Calculated properties

Compound	System	Method	Remark	E$_{ad}$ (negative values indicate attraction to the surface) [eV]
EtI adsorbed on α-cristobalite SiO2(101) with 2.4 OSiMe3 and 2.4 OH per nm²	associative (non-dissociative) adsorption at 0.61 nm⁻²	r²SCAN+rVV10	not checked against measurements; one of several forms of this termination	-0.44
SiMe3Cl adsorbed on Mo(110), with half a layer of O in threefold hollows (2×1)	associative (non-dissociative) adsorption at 0.89 nm⁻²	r²SCAN+rVV10	not checked against measurements; at best metastable, as a reacted form is lower in r2SCAN+rVV10	-0.73